OH-terminated amorphous SiO2 (4.1 OH nm⁻²), band of the Si-O stretch of OH bonded to Si (mixed with the motion of the slab's own bonds; bend of OH bonded to Si; the lower in wavenumber of 2 such; one mode per cell) at the reacting site after the step O-H* + SiH3(NiPr2) → O-SiH3* + HNiPr2, A_cell = 1.5 nm²
functional: PBEsol
remark: not checked against measurements; one small patch, and a learned potential made the glass; the product may have lower forms
integrated IR absorption intensity per cell, polarised along the surface normal: 7.5 km/mol

Si(001)-(2×1) surface covered with adsorbed chlorine, band of the antisymmetric Si-Cl stretch of Cl bonded to Si (2 modes per cell) at the reacting site after the step SiCl2(g) + Cl* → SiCl3* (at a surface Si atom), A_cell = 2.4 nm²
functional: PBEsol
remark: not checked against measurements; the product may have lower forms
integrated IR absorption intensity per cell, polarised along the surface normal: 29 km/mol